Computed values

When Ga2InP2As (P1, No. 1) is calculated with r2SCAN+D3(BJ)-ATM (remark: doubtful: it includes the strain energy of another functional's geometry), the mixing energy relative to Ga3P2As and In3P2As in the C222 structure is 16.85 meV/atom.